Q: What does harmonic transition-state theory on r2SCAN+rVV10//rev-vdW-DF2 give for the reaction CuI* + Al* → AlI* + Cu* on Al-terminated θ-CuAl2(001) precovered with 15.7 Al per nm² (simulation cell of 1.46 nm² in the surface plane) (remark: the same calculation in rev-vdW-DF2 missed its lab check on clean surfaces' barriers; the surface itself rearranges; it may split as it lands; the barrier may be too low, as DFT didn't follow the whole path; DFT didn't follow the whole path)?
A: The log10 of the forward reaction rate per site in s⁻¹ at unit coverages and 200 °C is 7.4, the log10 of the forward reaction rate per site in s⁻¹ at unit coverages and 300 °C is 8.3 and the log10 of the forward reaction rate per site in s⁻¹ at unit coverages and 400 °C is 8.9.

Task: estimate the DD-r2SCAN + one-dimensional multiphonon theory with HSE06 coupling result for a lutetium–indium defect pair (Lu$_\text{Hf}$–In$_\text{Hf}$) in monoclinic hafnium oxide (space group P2$_1$/c, no. 14) (net magnetization 0 μB (q = 0), 1 μB (q = -1)) (remark: one charge is never the lowest (negative U); the carrier changes its orbital on the way; one vibration describes it poorly; the host also self-traps holes; other routes probably dominate; such values missed their lab check badly, and real capture can be far faster).
Answer: hole trapping cross-section at 300 K, direct multiphonon mechanism, trap charge -1 before capture 1.8e-19 cm²

Q: What does DD-RSH-CAM give for indium-site carbon (C$_\text{In}$) in cubic ordered In$_{0.25}$Al$_{0.75}$As (space group P-43m, no. 215) (alloy with ordered site occupancies) (remark: this method missed its lab check)?
A: The charge-state transition level (+/0) referenced to the VBM is 1.42 eV, the charge-state transition level (+/0) under the CBM is 0.84 eV, the charge-state transition level (0/-) referenced to the VBM is 1.77 eV and the charge-state transition level (0/-) under the CBM is 0.49 eV.

Q: What does r2SCAN + T-matrix and Boltzmann transport give for interstitial H in zinc-blende GaSb (space group F-43m) (charge -1, no free-carrier scattering, 1e20 defects/cm³) (remark: this method missed its lab check on dopants that give free carriers; the defect's scattering is probably a little low)?
A: The ⟨τ$_{ph}$-def⁻¹⟩ at 0.5 THz (IFC perturbation only) is 0.098 ns⁻¹, the ⟨τ$_{ph}$-def⁻¹⟩ at 1 THz (IFC perturbation only) is 2.9 ns⁻¹, the ⟨τ$_{ph}$-def⁻¹⟩ at 1.5 THz (IFC perturbation only) is 48 ns⁻¹, the ⟨τ$_{ph}$-def⁻¹⟩ at 2 THz (IFC perturbation only) is 51 ns⁻¹ and the ⟨τ$_{ph}$-def⁻¹⟩ at 3 THz (IFC perturbation only) is 37 ns⁻¹.

Task: estimate the rev-vdW-DF2 result for I adatom on Ir(111) precovered with 7.8 Cl atoms per nm² (simulation cell of 1.03 nm² in the surface plane) (remark: this method missed its lab check on clean surfaces; the layer rearranges into a higher form than its reference, and a lower one may exist; the search may have missed a lower arrangement of the layer).
Answer: surface binding energy of the adsorbate, E$_b$ (negative if bound) -2.12 eV and change in E$_{ads}$ with respect to the pristine surface (positive = less strongly bound) 1.01 eV

Task: estimate the DFT-r2SCAN result for a freestanding 0.21 nm (11-20) film of hexagonal Al3 Ir1 (space group P6$_3$/mmc, no. 194) (1 monolayer, 300 K, transport along [1-100]) (remark: not checked against measurements; partly reconstructed from the ideal cut).
Answer: ballistic conductance per unit width 2.56 G₀/nm, ballistic conductance per unit area 0.929 ×10¹⁵ S/m², ballistic conductance per unit area relative to bulk 3.97 and electrical conductivity normalized to the bulk value for the same constant relaxation time 3.68

Task: estimate the rev-vdW-DF2 result for SiHI2 adsorbed on Ni-terminated δ-Ni2Si(100) (axes b < a < c) precovered with 22.9 Ni per nm² (1.05 nm² cell) (remark: an adsorbed state may be short-lived).
Answer: total net Bader charge summed over the adsorbate atoms 0.15 e, ΔΦ$_{ads}$ -0.07 eV and highest adsorbate normal-mode frequency (harmonic approximation) 1528 cm⁻¹

Task: estimate the r2SCAN with HSE06 band edges result for interstitial Si in Ga3AlP4 (space group P-43m) (an ordered alloy, in the growth that favours it most, with chemical potentials relative to the elements of 0 eV for Si) (remark: a lower state may be missing; the guest may have taken a host atom's site; not checked against measurements).
Answer: formation energy in the 0 charge state with the Fermi level at the valence band maximum 4.52 eV, formation energy in the -2 charge state with the Fermi level at the valence band maximum 8.49 eV and formation energy (E$_F$ = E$_g$/2) 4.52 eV

Task: estimate the rev-vdW-DF2 result for cyclo[CH$_2$CH$_2$CH$_2$CH$_2$CH$_2$CH$_2$] on Mo/Si-terminated (110)-oriented tetragonal MoSi$_2$ (remark: this method missed its lab check on binding energies).
Answer: harmonic free energy of adsorption at 10 Pa and 200 °C 0.47 eV, harmonic free energy of adsorption at 10 Pa and 300 °C 0.70 eV and harmonic free energy of adsorption at 10 Pa and 400 °C 0.93 eV

Task: estimate the optB88-vdW//rev-vdW-DF2 result for COOH* scission to CO$_2$* + H* on Si-terminated ZrSi$_2$ (021) (axis convention c < a < b) (remark: the same calculation in rev-vdW-DF2 missed its lab check).
Answer: E$_{TS}$ − E$_{IS}$, with the adsorbed reactant as initial state 0.68 eV

Task: estimate the rev-vdW-DF2 result for the surface reaction RhH(CO)$_4$_ads → Rh(CO)$_4$_ads + H_ads on Rh(111) with 7.9 × 10¹⁴ cm⁻² of preadsorbed O (simulation cell of 1.01 nm² in the surface plane) (remark: the layer rearranges into a higher form than its reference, and a lower one may exist; the search may have missed a lower arrangement of the layer; the saddle is mainly another motion than the bond's breaking).
Answer: Rh–H distance in the transition state, breaking bond 2.00 angstrom, magnitude of the imaginary vibrational wavenumber at the saddle point, slab kept rigid 210 cm⁻¹, Bader charge on the adsorbate in the transition state (net) -0.21 e and ΔZPE‡ (forward) -0.10 eV

Q: What does ωB97M-V/SMD//B3LYP-D4 give for reaction of aqueous OH⁻ with the B(NH$_2$)$_2$–NHB(NH$_2$)$_2$ cluster (BN model) breaking the B–N bond (3 added explicit waters, c(etchant) = 1 mol/L, along the associative path) (remark: this method missed its lab check)?
A: The ΔG(separated reactants → reactant complex) at 25 °C is 32.5 kJ/mol, the G$_{rel}$ of the 1st TS (forming B–O bond, 25 °C, zero at separated reactants) is 97.1 kJ/mol, the ΔG for forming the first intermediate, an adduct, from the separate reactants at 25 °C is 58.1 kJ/mol, the G(TS2) − G(separated reactants) for H transfer at 25 °C is 75.9 kJ/mol, the second-intermediate free energy referenced to the free reactants (adduct, 25 °C) is 67.7 kJ/mol and the Gibbs energy ΔG of the B–N bond-breaking transition state TS3 at 25 °C referenced to infinitely separated reactants is 73.1 kJ/mol.

Q: What does r2SCAN+rVV10 give for isolated Sr atom on substrate-free 1T-PtS$_2$ single layer with a cross-layer S vacancy pair on nearest-neighbour top and bottom sites (as adsorbed) (remark: this method missed its lab check)?
A: The normal distance to the central plane of the 2D layer is 2.26 angstrom.

Q: What does DLPNO-CCSD(T)/CBS//B3LYP-D4 plus ωB97M-V/SMD solvation give for the aqueous reaction Si(CH3)2(OSiH3)(CH=CH2) + H2O → Si(OH)(CH3)2(CH=CH2) + SiH3(OH) (undissociated species, c = 1 mol/L, pure H2O as implicit solvent only) (remark: checked against only a few measurements)?
A: The Δ$_r$G(25 °C) is 10.1 kJ/mol.

Q: What does r2SCAN + harmonic transition-state theory give for diffusion of interstitial boron in hexagonal pentatitanium trisilicide (space group P6$_3$/mcm, no. 193) (in the direction of most rapid transport, [001]) (remark: not checked against measurements)?
A: The log₁₀[D(100 °C)/(m² s⁻¹)] is -44.0, the log₁₀[D(400 °C)/(m² s⁻¹)] is -26.9, the log₁₀[D(800 °C)/(m² s⁻¹)] is -18.9, the activation energy for diffusion from the Arrhenius slope at 400 °C is 2.85 eV and the log10 of the diffusion pre-exponential factor D$_0$ (m²/s) at 400 °C is -5.5.

Task: estimate the r2SCAN ΔSCF on r2SCAN+rVV10 geometries result for a C atom (in C4H13AlNO; bonded to 2 H, N and C) of the adsorbed product of the step O-AlH2(NEtMe2)* + H2O → O-AlH(OH)(NEtMe2)* + H2 (earlier: AlH3(NEtMe2) binds at O-H and loses H as H2) on hydroxylated α-Al$_2$O$_3$(0001) termination with 15.3 μ-OH/nm² (surface concentration Γ = 0.73 nm⁻²) (remark: its lab check passed, but had no case like this; the product may have lower forms).
Answer: C 1s core-level binding energy (CLBE, from the surface's pre-adsorption vacuum level, aligned to one measured peak) 290.05 eV

Q: What does DD-PBE0 on HSE06 geometries give for F on O's site next to Hf on La's site in hexagonal La2O3 (space group P-3m1) (charge -1, spin 1/2, on the O site with 6 La at a mean 2.73 Å, about C1 symmetry, nucleus: Hf with 5 O at 2.04 to 2.13 Å, part of the defect, 4.2 Å from the atom with the most spin) (remark: the cell is far too small for this state; the isotropic part lacks core polarization)?
A: The isotropic hyperfine coupling constant of ¹⁷⁷Hf is 0.69 MHz and the ¹⁷⁷Hf anisotropic hyperfine parameter b (A∥ = a + 2b) is 1.06 MHz.

Q: What does DFT-r2SCAN give for O diffusion along the coincidence interface of Mo(110) with N-terminated wurtzite AlN(000-1) (coincidence-site match of 6:5 surface cells, θ = 19.5°, AlN strain 1.4%, -0.6%) (remark: this method missed its lab check; an idealized interface; the path in the bulk is nearly flat, and its top is unsure)?
A: The activation energy in the easiest direction minus the bulk value is 2.13 eV and the E$_a$,gb(min) − E$_a$,bulk + ΔE$_{seg}$ is -0.36 eV.

Task: estimate the RPBE on rescaled r2SCAN geometries result for N trapped at a vacancy of Ru in RuO2 (space group P42/mnm) (remark: not checked against measurements; run without spin, though r2SCAN would give the crystal moments).
Answer: log10 of the vacancy concentration per host atom required to trap 50% of the N at 100 °C -34.4, log10 of the vacancy concentration per host atom required to trap 50% of the N at 400 °C -18.9 and log10 of the vacancy concentration per host atom required to trap 50% of the N at 800 °C -11.7

Task: estimate the HSE06 on r2SCAN+rVV10 geometries result for vacancy-compensated Cr-doped Hf$_{0.5}$Zr$_{0.5}$O$_2$ (monoclinic, P21/c) with 12.5% Cr on cation sites and 3.12% vacancies on O sites (cell and ions relaxed to zero stress, single Hf$_{14}$Zr$_{14}$Cr$_4$O$_{62}$ SQS cell) (remark: not checked against measurements).
Answer: ΔE relative to the polar Pca2_1 phase -66.1 meV per formula unit

Task: estimate the B3LYP-D4/C-PCM result for the second intermediate in the aqueous cleavage of the Si-O bond of Si(OSiH3)(OH)F-OSiH3 (a cluster model of SiO2) by HF with H3PO4 (3 further explicit waters, etchant at 1 mol/L, its parts already together, associative path; at this point: adduct).
Answer: interatomic distance r(Si-O) for the bond to the departing group 1.889 angstrom

Q: What does r2SCAN+rVV10 give for polar orthorhombic (Pca21) HfO$_2$ with Ho on 6.25% of the cation sites and compensating vacancies on 1.56% of the O sites (stress-free, one SQS (Hf$_{30}$Ho$_2$O$_{63}$), homogeneous switching, polar layers become spacers and spacers become polar)?
A: The anion switching displacement relative to the cations (mean) is 0.542 angstrom and the effective charge of an anion over its travel is -1.94 e.

Q: What does LAK on r2SCAN geometries give for an H atom (neighbours In at 1.72 Å (which has 5 O); nearest O at 2.34 and 2.51 Å) at interstitial H (charge -1; as H on metal; nearest metals In at 1.7 Å, Ga at 2.3 Å, Ga at 2.7 Å, Ga at 2.9 Å and Ga at 3.0 Å) in amorphous indium gallium oxide with an atomic In:Ga ratio of 1:5 (remark: such values missed their lab check, which had only other elements; a learned potential made the glass; usually not the lowest form at this charge; includes a lasting rearrangement of the glass)?
A: The nuclear quadrupole coupling constant C_Q of ²H is 0.072 MHz and the quadrupolar asymmetry parameter η$_Q$ is 0.08.

Q: What does HSE06 at r2SCAN's lattice give for a hydrogen–sodium defect pair (H$_\text{i}$–Na$_\text{Ca}$) in cubic calcium fluoride (space group Fm-3m, no. 225) (0 charge state, C_2v configuration)?
A: The average H–F bond length over 2 bonds to the defect H is 1.125 angstrom, the d(H···F) from the defect H to the closest acceptor it faces is 1.124 angstrom and the length of the defect's Na-H bond is 2.178 angstrom.

Task: estimate the DFT-HSE06 result for a hydrogen–boron defect pair (H$_\text{i}$–B$_\text{C}$) in zinc-blende silicon carbide (3C polytype, charge +1, spin 1/2, about C2v symmetry, nucleus: Si with 1 H at 1.72 Å, 3 C at 1.84 to 1.89 Å and 1 B at 2.03 Å, 2.03 Å from the atom with the most spin, mean of 2 alike) (remark: probably depends on the cell's size; the isotropic part lacks core polarization).
Answer: ²⁹Si A-tensor principal component of least magnitude 12.9 MHz, ²⁹Si principal hyperfine coupling constant (intermediate in magnitude) 13.7 MHz and silicon-29 hyperfine interaction along the principal axis of strongest coupling 14.4 MHz

Q: What does G0W0@ωB97X-D3(BJ)//ωB97X-D3(BJ) give for gaseous P(SH) (name: (sulfanyl)phosphorus) (remark: not checked against measurements; a ground state's spin is unsure)?
A: The E$_B$ of occupied level 7 (numbered from the HOMO, degenerate levels grouped) is 14.2 eV, the E$_B$ of occupied level 8 (numbered from the HOMO, degenerate levels grouped) is 14.8 eV, the E$_B$ of occupied level 9 (numbered from the HOMO, degenerate levels grouped) is 17.3 eV, the E$_B$ of occupied level 10 (numbered from the HOMO, degenerate levels grouped) is 18.7 eV and the E$_B$ of occupied level 11 (numbered from the HOMO, degenerate levels grouped) is 23.8 eV.

Q: What does ωB97X-D3(BJ) give for the gas-phase protolysis MoHCp2F + HF → MoCp2F2 + H2?
A: The d(Mo-H) for the reacting bond of reactant 1 is 1.66 angstrom, the MBO of the reacting Mo–H bond in reactant 1 is 0.82, the Mo partial charge in the first reactant (Hirshfeld scheme) is 0.48 e, the bond distance d(H–F) (reactant 2, reacting bond) is 0.93 angstrom and the Mayer bond order of the second reactant's reacting hydrogen–fluorine bond is 0.97.

Task: estimate the DD-r2SCAN result for a nitrogen–boron defect pair (N$_\text{Si}$–B$_\text{Si}$) in silicon (net magnetization 0 μB (q = 0), 1 μB (q = -1)).
Answer: offset ΔQ of the potential energy curve minima for charge states 0 and -1 0.73 amu^½ Å and largest atomic displacement between the 0 and -1 charge states 0.08 angstrom

Task: estimate the r2SCAN+rVV10 on rescaled rev-vdW-DF2 geometries result for outdiffusion of atomic sulfur at the silicon/titanium-terminated TiSi(210) surface (axes b < c < a, 1.0 S atoms/nm², from its most stable site 2.15 to 4.3 Å deep to that up to 2.15 Å deep) (remark: not checked against measurements; metastable, as a structure with a displaced host atom lies over 1 eV lower; the saddle leads to a state with a displaced host atom; not the effective barrier, as the route passes a lower minimum that would trap the atom).
Answer: E$_{TS}$ − E$_{IS}$ without zero-point energy 0.71 eV

Q: What does harmonic transition-state theory on rev-vdW-DF2 give for the reaction AlCl3* → AlCl2* + Cl* on Al-terminated γ-TiAl(110) precovered with 6.6 I per nm² (simulation cell of 1.37 nm² in the surface plane) (remark: this method missed its lab check on clean surfaces' barriers; the barrier may be far too high, as the path may not begin at the reactant's lowest pose; the surface itself rearranges; may include a further rebuilding of the surface; any barrier to entering the layer is left out; may be too fast, as any rise to the separated fragments isn't counted)?
A: The log10 of the reactive sticking coefficient at 300 °C, neglecting site blocking by the layer is -5.6.

Task: estimate the DFT-HSE06 result for interstitial H near the interface of orthorhombic Hf0.5Zr0.5O2(100) on amorphous Al2O3 (0.2 Å into the orthorhombic Hf0.5Zr0.5O2 from interface 2, bonded to 1 O at charge +1, bonded to 1 Al at charge -1) (remark: one site in one model; the H stays a proton, with its electrons on the stack's own atoms; this method missed its lab check).
Answer: isotropic 91Zr hyperfine parameter at the most spin-polarized atom in charge state 0 -237.6 MHz

Task: estimate the DFT-PBEsol result for the band of the Hf-C stretch of CH3 bonded to Hf (mixed with the torsion of OH bonded to Si; one mode per cell) at the reacting site after the step O-H* + HfCp2Me2 → O-Hf(C5H5)2Me* + CH4 on α-cristobalite SiO2(101) with 4.9 single silanols per nm² (1.6 nm² cell) (remark: the product may have lower forms).
Answer: mean bond distance of the stretching bonds 2.265 angstrom